Crystal & Symmetry & System & Theory & Remark & Result & experimental value \\
\hline
cubic LiEuH3 & Pm-3m & substitutional Al on the Li site (Al_Li), 1 in every 7 substituted & HSE & - & mean density of states in a window of roughly ±0.4 eV centred on E_F 0.108 states/eV per atom; spin polarisation in the vicinity of the Fermi level 83.30 %; total magnetic moment per cell 50.97 μ_B; max. atomic spin moment m_s 6.959 μ_B & - \\
Y6As2Sb3Bi & P-1 & Sn substituting for Sb (site 2 of 2), 1 in 12 & r²SCAN & - & a 4.302 Å; unit-cell parameter b 8.656 Å; c-axis length 9.644 Å; average distance from the dopant site to its 6 nearest neighbors 3.099 Å; relative variation of the volume per atom 0.012 % & - \\
Mg2GeO4 & Fddd & neutral Ge vacancy, 28-atom cell & HSE & - & theoretical largest spacing between adjacent energy levels near the Fermi level 1.534 eV; theoretical electronic gap between occupied and empty levels 0.401 eV; total magnetic moment per cell 4 μ_B; max. atomic spin moment m_s 0.932 μ_B & Mg2GeO4 (spinel, Fd-3m): optical gap = 5.1 eV (film, spectroscopic ellipsometry) \\
orthorhombic Mg2HgS3 & Fdd2 & - & optB88-vdW & - & theoretical lowest direct band-gap energy E_dir 1.660 eV & - \\
rutile CrO2 & P42/mnm & (100) surface, 8.8 Å film & PET-OMat-S (machine-learned potential) & - & surface energy per unit area 1.21 J m-2 & - \\
hexagonal NbN & P-62m & neutral interstitial N (N_i), 36 atoms/cell & mBEEF & - & mean density of states in a window of roughly ±0.4 eV centred on E_F 0.104 states/eV per atom & - \\
CuAlTe2 & Pm & - & HSE06+D3 & doubtful & theoretical bandgap 1.44 eV & CuAlTe2 (I-42d): band gap = 2.06 eV (approximate) \\
HfSSe & C2/m & - & r2SCAN+D3(BJ) & - & effective mass of electrons 0.56 m_0 & - \\
monoclinic Ti4W(010) surface & P21/m & thickness t = 4.6 Å & HSE & - & work function φ 4.47 eV & - \\
trigonal Ca4Mg3H14 & P31m & neutral Ca monovacancy (V_Ca) (site 2 of 2), 63 atoms/cell & DD-r2SCANH & - & theoretical electronic gap between occupied and empty levels 0.000 eV & - \\
tetragonal ordered CuIn1.5Ga0.5 & P-4m2 & neutral In monovacancy (V_In) (site 2 of 3), 24 atoms/cell & r²SCAN & - & average outward relaxation of the first-neighbor shell around the defect 0.046 Å; maximum change in position of a host atom 0.108 Å & - \\
Rb2MgFeH6 & P-3m1 & - & PET-OMat-S (machine-learned potential) & - & Voigt–Reuss–Hill shear modulus 12.38 GPa; VRH Young's modulus 31.12 GPa; elastic tensor component C11 35.18 GPa; elastic tensor component C12 13.87 GPa; elastic tensor component C13 -1.18 GPa; elastic tensor component C33 112.1 GPa & - \\